| Formula | Space group | Functional | Result |
|---|---|---|---|
| RaSiO3 | Pm-3m | DFT-r2SCAN | net magnetic moment μ 0.0 Bohr magnetons per atom |
| spinel CdAl2O4 | Fd-3m | PBEsol, with the gap widened to HSE06's | electronic dielectric constant with a scissor shift to the HSE06 band gap 3.3; static permittivity εs (HSE06-corrected band gap) 8.8 |